First-principles data

TlGeF<sub>5</sub> (C2/c, monoclinic) | r2SCAN | electron effective mass along [10−1] 0.62 mₑ | effective mass of electrons along the crystallographic b axis 0.62 mₑ | m<sub>e</sub>* at 2° from [101] 0.69 mₑ
Ti<sub>3</sub>La<sub>3</sub>O<sub>8</sub>Se<sub>2</sub> (P2<sub>1</sub>/m, monoclinic) | r2SCAN+U | effective mass of electrons along the crystallographic b axis 1.5 mₑ | electron m* at 20° relative to the a–b plane normal 4.8 mₑ | electron effective mass m<sub>e</sub>* at 20° from a 7.2 mₑ
Na<sub>3</sub>Tb<sub>2</sub>ScTe<sub>6</sub> (sodium terbium scandium telluride) (C2/m, monoclinic) | r2SCAN+rVV10 | effective mass of electrons along the crystallographic b axis 0.45 mₑ | electron effective mass m<sub>e</sub>* at 4° from a 0.48 mₑ | electron m* at 4° relative to the a–b plane normal 0.78 mₑ
C<sub>14</sub>H<sub>10</sub>Br<sub>2</sub>HgN<sub>4</sub>S<sub>2</sub> (C2/c, monoclinic) | r2SCAN+rVV10 | effective mass of electrons normal to the (100) plane 7.7 mₑ | electron effective mass along c 13 mₑ | effective mass of electrons along the crystallographic b axis 14 mₑ
FeMgCa<sub>2</sub>Si<sub>4</sub>O<sub>12</sub> (C2, monoclinic) | r2SCAN+U | electron effective mass along c 7.7 mₑ | effective mass of electrons along the crystallographic b axis 12 mₑ | effective mass of electrons normal to the (100) plane 12 mₑ
NaLiInF<sub>5</sub> (sodium lithium indium fluoride) (C2/c, monoclinic) | r2SCAN | m<sub>e</sub>* at 8° from c 0.63 mₑ | m<sub>e</sub>* at 8° from the (100) plane normal 0.68 mₑ | effective mass of electrons along the crystallographic b axis 0.71 mₑ
PbMgO<sub>3</sub> (lead magnesium oxide) (R3c, rhombohedral) | r2SCAN | electron effective mass in the ab plane 0.31 mₑ | electron effective mass along c 0.33 mₑ
PrHF<sub>10</sub>B<sub>2</sub> (P2<sub>1</sub>/m, monoclinic) | r2SCAN | effective mass of electrons along the crystallographic b axis 1.6 mₑ | m<sub>e</sub>* at 3° from [101] 9.0 mₑ | m<sub>e</sub>* at 16° from [10−1] 22 mₑ
2H delafossite InCuO<sub>2</sub> | r2SCAN | electron effective mass in the ab plane 0.48 mₑ | electron effective mass along c 0.58 mₑ
YAuSe2 (Pmn21) | r2SCAN+rVV10 | effective mass of electrons along the crystallographic b axis 0.25 mₑ | electron effective mass along the a axis 0.45 mₑ | electron effective mass along c 0.53 mₑ
HfTaMoO6 (P-31c) | r2SCAN+U | electron effective mass in the ab plane 1.2 mₑ | electron effective mass along c 1.3 mₑ
C13H9IN2O2 (P-1) | r2SCAN+rVV10 | electron effective mass along [1−10] 6.0 mₑ | m<sub>e</sub>* at 4° from [110] 19 mₑ